Computed values

We ran LDA on Si5C4Ge in Imm2 (-2.25% biaxial (001) strain at constant perpendicular cell length) and found that its DOS within ~0.2 eV of EF is 0.088 states/eV per atom.
When HfPtS4 in P2/m is calculated with rev-vdW-DF2, the CBM effective mass is 0.42 m0.
We ran HSE06 on Cr2Te3 in R-3 (+3.6% uniaxial strain along [0001], other dimensions held) and found that its largest local spin magnetic moment μ_spin is 3.232 μB. Measurements on unstrained Cr2Te3 (P-31c) find an ordered moment of 2.1 μB (for Cr, neutron diffraction).
When LuAlSi2O7 in C2/c (in the LuScSi2O7 lattice) is calculated with r2SCAN, the hole eff. mass (directional harmonic avg.) is 2.352 m0.